First-principles data

compound & space group & system & theory & result \\
\hline
CsCuF6 & R-3m & - & r2SCAN & calculated smallest valence-to-conduction band separation at the same k-point 1.28 eV \\
Mg2CoO3 & Immm & - & r²SCAN+U & maximum local magnetic moment 2.60 μ_B; saturation magnetization 0.00 T; energy gain of the FM state over the most stable alternative spin configuration -32 meV per magnetic atom \\
Gd2MgSe4 & I-42d & - & r2SCAN & magnetization M 0.00 μ_B/atom \\
NaH2AsO4 & Cc & - & r²SCAN+rVV10 & mean atomic volume 10.4 Å³ per atom \\
Zr2Fe3Si & P63/mmc & - & r2SCAN & E_form -0.46 eV atom⁻¹ \\
Re3Pt & P63/mmc & - & r2SCAN & magnetization M 0.00 μ_B/atom \\
beta-potassium silanide & - & - & r2SCAN & E_form -0.19 eV atom⁻¹ \\
Rh2MoO6 & P-31m & share: 30 & HSE06 with 30% exact exchange & energy gap E_g from HSE06 with a mixing parameter of 30% 1.07 eV \\
CaSiB2O6 & P1 & - & HSE06 & calculated E_g 7.14 eV \\
TlHg3O2F3 & R-3m & - & HSE06 & calculated E_g 1.68 eV \\
Zn2(NH3)H(BH4)2(NH2) & P1 & - & PBE & magnetization M 0.00 μ_B/atom \\
Ca2Rh2As & Fdd2 & - & r2SCAN & D_calc 5.77 g/cm³; energy above the lowest-energy combination of other phases 41 meV per atom; cohesive energy E_c 4.41 eV atom⁻¹; Fermi-level density of states 0.32 per eV per atom \\